Simulation summary

Calculations on the Ruddlesden-Popper form of Ba3Hf2O7 ((001) film at 0% biaxial strain, space group I4/mmm, the ideal Ruddlesden-Popper cell's axes a ≤ b) with DFT (LDA) (remark: the same calculation in r2SCAN+rVV10 missed its lab check; r2SCAN+rVV10 missed a lab check of how strain shifts anatase's soft mode) yield a proportion of the ionic dielectric response along a arising from the soft phonon of 0.51 and a soft-mode fraction of the ionic dielectric constant along b of 0.51.

Calculations on BaSnO3 crystallized in a perovskite lattice ((110) film at 0% biaxial strain, space group C2/m, pseudocubic axes a ≤ b) with DFT (LDA) (remark: the same calculation in r2SCAN+rVV10 missed its lab check; its symmetry isn't settled; r2SCAN+rVV10 missed a lab check of how strain shifts anatase's soft mode) yield a proportion of the ionic dielectric response along a arising from the soft phonon of 0.37 and a soft-mode fraction of the ionic dielectric constant along b of 0.36.